{"formula": "HfTaSe4", "sg": "P-3m1", "case": "+1% biaxial strain in the (0001) plane", "xc": "rev-vdW-DF2", "atomic volume [Å³/atom]": 23.6}
{"formula": "In2CoNiSn2", "sg": "R3m", "xc": "r²SCAN", "lattice constant a [angstrom]": 4.350, "c [angstrom]": 21.34, "density [g/cm³]": 8.331, "average nearest-neighbor distance [angstrom]": 2.653, "minimum first-shell coordination distance d_min of Ni [angstrom]": 2.669, "longest Ni–neighbour distance in the first coordination sphere [angstrom]": 2.694}
{"formula": "cubic FeInLa3", "sg": "Pm-3m", "xc": "r²SCAN", "polycrystalline Poisson's ratio ν (Hill average)": 0.293, "longitudinal wave speed cL in a polycrystal [km/s]": 3.486, "vt (polycrystal) [km/s]": 1.887, "Debye temperature ΘD from the average sound velocity [K]": 204.2}
{"formula": "triclinic C6H3F5O3Se", "sg": "P-1", "case": "pressurized to 1 GPa", "xc": "rVV10", "remark": "without LO-TO splitting", "maximum zone-center phonon frequency (no LO-TO splitting) [cm-1]": 3234}
{"formula": "Li2CdGeTe4", "sg": "I-42m", "xc": "PBEsol", "lowest optical-branch frequency at the BZ center (negative for an imaginary mode) [cm-1]": 23.36}
{"formula": "Ba2HfZrF12", "sg": "C222", "xc": "PBEsol", "formation enthalpy [eV atom⁻¹]": -3.86}
{"formula": "monoclinic Ge4PdPt3Zr4", "sg": "Pm", "xc": "PBEsol", "remark": "doubtful: the average over energy may be far from the value at the Fermi level itself, and can even change the other way", "mean density of states in a window of roughly ±0.4 eV centred on EF [states/eV per atom]": 0.293}
{"formula": "tetragonal Al5Ni4Ru", "sg": "P4/mmm", "case": "+1.5% uniaxial deformation along [001]", "xc": "LAK", "mean density of states in a window of roughly ±0.2 eV centred on EF [states/eV per atom]": 0.448}
{"formula": "tetragonal ordered Ba0.25Ca0.75S", "sg": "P4/mmm", "xc": "PBEsol", "atomic volume [Å³/atom]": 25.2}
{"formula": "hexagonal CMoPbTi", "sg": "P6_3mc", "xc": "HISS", "calculated bandgap [eV]": 0.00}
{"formula": "Ti2NbCu6Al3", "sg": "P4/mmm", "case": "-1.5% biaxial strain in the (001) plane", "xc": "PET-OMat-S (machine-learned potential)", "E_strain [meV/atom]": 1.980, "mean in-plane normal stress in the tension-positive convention [GPa]": -1.447}
{"formula": "monoclinic Cd2HgMgTe4", "sg": "Cm", "xc": "HSE06", "conduction-band effective mass [m0]": 0.10}
{"formula": "orthorhombic AgKO2", "sg": "Cmcm", "xc": "GW (G0W0 from HSE06)", "calculated minimum direct energy gap [eV]": 4.096}
{"formula": "A15 triniobium germanide", "xc": "HSE06", "mean density of states in a window of roughly ±0.2 eV centred on EF [states/eV per atom]": 0.929}
{"formula": "monoclinic Ag2SeTe2", "sg": "C2/m", "xc": "LDA", "mean density of states in a window of roughly ±0.2 eV centred on EF [states/eV per atom]": 0.552}
{"formula": "tetragonal Cu4Hg5Mn", "sg": "P4/mmm", "case": "(001) in-plane biaxial strain of -2.4%", "xc": "vdW-DF2", "magnetic moment per atom [μB/atom]": 0.37}